{"compound": "AuIn3PAs3", "space_group": "Amm2", "method": "vdW-DF-cx", "density of states within about 0.2 eV of the Fermi level [states/eV per atom]": 0.357}